Simulation summary

Crystal & Symmetry & Case & Functional & Volume [Å³/atom] \\
\hline
Mo11Cr & Cmmm & - & PET-OMat-S (machine-learned potential) & 15.5 \\
PtTa$_3$ & Cmmm, #65 & at a pressure of 8 GPa & MACE-MPA-0 (machine-learned potential) & 16.8 \\